Calculations on C on O's site with added H near the interface of amorphous SiO2 on amorphous InGaZnO4 (6.7 Å into the amorphous InGaZnO4 from interface 2) with HISS (remark: one site in one model; shallow levels aren't counted; the passivant doesn't stay bonded at the defect; a nearby site is lower; a lower state of another sort isn't counted; includes a wider rearrangement of the stack; its depth differs with its charge) yield a stable charge with the Fermi level at the VBM of amorphous InGaZnO4 of 7 e and a stable charge with the Fermi level at the CBM of amorphous InGaZnO4 of 3 e.

With TASK, we obtain for V_O + 2 F near the a-HfO$_{2}$/a-InGaZnO$_{4}$ interface (d$_{int}$ = 5.7 Å (in a-HfO$_{2}$, from interface #1)) (remark: one site in one model; shallow levels aren't counted; includes a wider rearrangement of the stack) a stable charge with the Fermi level at the VBM of amorphous InGaZnO4 of 2 e and a stable charge with the Fermi level at the CBM of amorphous InGaZnO4 of 0.00 e.